Simulation summary

| Crystal | System | Method | Remark | Result |
|---|---|---|---|---|
| Nb_Si in ScSi(010) (Sc-terminated, site depth 2.1 Å) | c < a < b setting, Nb moves off the lattice site on relaxation | RPBE on rescaled rev-vdW-DF2 geometries | the same calculation in rev-vdW-DF2 missed its lab check on pure metals; a host atom moved far off its site | formation energy of substitutional Nb on the Si site (referenced to the elemental solids) 2.81 eV; segregation energy E_seg with respect to the same type of site at a depth of 5.4 Å (negative if this site is favoured) -0.70 eV |
| sulfur-doped GaP (F-43m) with a dopant concentration of 3.9×10²⁰ atoms/cm³ (1.56% of the phosphorus replaced) | periodically repeated neutral dopants, lattice constants fixed at the undoped r2SCAN values, no SOC | r²SCAN | not checked against measurements; the sampled k-points may miss some valleys | Fermi energy measured from the bottom of the conduction band 0.133 eV |
| aqueous-phase scission of the hafnium–oxygen bond in HfF3-OHf(OH)3 (a molecular model for HfO2) by the F⁻ ion | with 3 more explicit water molecules and 1 mol dm⁻³ etchant, entering group attaches to the metal first, not the most favourable route found | r2SCAN-D4/SMD//B3LYP-D4 | this method missed its lab check; the metal has fewer neighbors than in many solids, so may react far more easily than its film; the metal may hold too few waters; ωB97M-V's barriers on metals are below measured ones; forms with a further bridge, which can be much lower, were left out | Gibbs free energy barrier at 25 °C (largest rise from the reactants or any preceding minimum) 67.5 kJ mol⁻¹ |
| amorphous InGaO_x (In/Ga = 1/2) | O atom (bonded to 2 In and 1 Ga; 3.72 Å from the defect) at an O vacancy holding one H (charge -1; as H on metal; the missing O was bonded to 2 In and 1 Ga; nearest metals Ga at 1.6 Å, In at 2.4 Å, In at 2.5 Å, Ga at 3.2 Å and Ga at 3.4 Å) | r²SCAN | such values missed their lab check; a learned potential made the glass; metals trap two of the electrons, and in HSE06 such forms are almost never as stable as charge +1; includes a lasting rearrangement of the glass | C_Q(¹⁷O) 5.27 MHz; EFG tensor asymmetry 0.34 |
| gaseous Nb(O)H3 | name: trihydridooxoniobium | binary-encounter-Bethe (BEB) theory on G0W0 levels//ωB97X-D3(BJ) | not checked against measurements | total cross section for ionization by electron impact at 12 eV 0.0587 Å²; total cross section for ionization by electron impact at 15 eV 1.17 Å²; total cross section for ionization by electron impact at 20 eV 3.12 Å²; total cross section for ionization by electron impact at 30 eV 5.46 Å²; total cross section for ionization by electron impact at 50 eV 7.20 Å²; total cross section for ionization by electron impact at 70 eV 7.60 Å² |
| clean hexagonal La2O3(0001) slab | ordered monolayer of the carboxylic acid C11H5F17O2 (R-COOH → RCOO* + H*, R = 1H,1H,2H,2H-perfluorodecyl, H* on a surface anion), molecular coverage 3.74 nm⁻², 2 per periodic cell | BEEF-vdW on rev-vdW-DF2 geometries | this kind of calculation missed its lab check; such changes were mostly too negative; includes a rearrangement of the surface | WF shift vs. uncoated substrate (flat-band vacuum-level step) 1.55 eV |
| clean (2 × 1) Si(001) surface | gain peak (mostly the symmetric Ge-H stretch of GeH2 bonded to two Ge) in the infrared difference spectrum (after less before, reacting groups only, field normal to the surface, 20 cm-1 line width) of the step Ge2H6(g) → Ge2H5* + H* (at the two atoms of one dimer (bare Ge and bare Ge)), A_cell = 2.4 nm² | r2SCAN+rVV10 | not checked against measurements; the product may have lower forms | gain in integrated IR intensity per cell, taken as that of one line of matching height 18 km/mol |
| amorphous In-Ga-Zn oxide (In:Ga:Zn = 3:2:1) | In atom (bonded to 6 O; to 5 O without the defect; 2.52 Å from the defect) at interstitial H (charge +1; as a hydroxyl; nearest metals In at 2.5 Å, Zn at 2.5 Å, Zn at 2.8 Å, In at 2.9 Å and In at 3.0 Å) | r²SCAN | such values missed their lab check, which had only other elements; a learned potential made the glass | C_Q (e²qQ/h) of ¹¹⁵In 176 MHz; EFG tensor asymmetry 0.88 |
| GaN | pair made of Ga-site Fe and Ga-site Si, charge +1, spin 5/2, about C1 symmetry, nucleus: Ga with 4 N at 1.95 Å, 3.2 Å from the atom with the most spin | r2SCAN on HSE06 geometries | - | e²qQ/h for ⁶⁹Ga -2.06 MHz; ∫(ρ↑ − ρ↓) dV over the atom's Voronoi cell 0.011 electrons |
| gaseous InH2(NiPr2) | name: (diisopropylamido)dihydridoindium | G0W0@ωB97X-D3(BJ)//ωB97X-D3(BJ) | not checked against measurements | vertical ionization energy from occupied level 8 (counted from the HOMO, degenerate levels as one) 13.6 eV; vertical ionization energy from occupied level 9 (counted from the HOMO, degenerate levels as one) 14.0 eV; vertical ionization energy from occupied level 10 (counted from the HOMO, degenerate levels as one) 14.4 eV; vertical ionization energy from occupied level 11 (counted from the HOMO, degenerate levels as one) 14.7 eV; vertical ionization energy from occupied level 12 (counted from the HOMO, degenerate levels as one) 15.4 eV; vertical ionization energy from occupied level 13 (counted from the HOMO, degenerate levels as one) 16.4 eV |
| pristine W(110) | one impact of a neutral 25 eV Xe atom, normal incidence, impact parameter 0.87 Å to a topmost W and 0.84 Å to a second W 2.1 Å below the top, T = 0 K | r2SCAN molecular dynamics | not checked against measurements; one trajectory, not a mean | N_broken (slab bonds, final) 0.00 |
| amorphous InGaZnO4 with 6.9 OH/nm² | band of the bend of OH bonded to Ga (one mode per cell) at the reacting site after the step O-H* + Si(OEt)4 → O-Si(OEt)3* + EtOH, A_cell = 1.2 nm² | GGA-PBEsol | such values missed their lab check in r2SCAN+rVV10; one small patch, and a learned potential made the glass; the product may have lower forms | harmonic frequency 1036 cm^-1 |